First-principles data

LDA predicts that Ca2HfZrSbP3 (space group #6) has a computed band gap of 0.00 eV.

PBEsol gives TiWRu2 (space group Cmcm) (remark: without LO-TO splitting) a top optical phonon of 289 cm⁻¹.

r²SCAN gives ZnSiS3 (space group #148) (remark: doubtful) a hole mass (harmonic mean over directions) of 0.586 m_e.

PBEsol gives LaHTeSe (space group #6) a mean distance from Se to its nearest neighbour of 2.249 Å.

HSE06+D3(BJ) gives SnSTe (space group #186) (+2% [1-100] uniaxial strain) a lowest optical phonon at the zone centre (negative if imaginary) of 31.22 cm⁻¹.

vdW-DF3-opt2 gives ZrCu3S4 (space group #121) an energy of formation of -0.73 eV per atom.

LDA gives SrAg2SiS3Se (space group #1) (remark: doubtful: it includes the strain energy of another functional's geometry) an energy of formation of -0.90 eV per atom.

HSE06 gives InB4PSb3As (space group #1) (remark: doubtful: it includes the strain energy of another functional's geometry) an energy of mixing from InB4PSb4 and InB4PAs4 in the I-4 structure of 18.38 meV/atom.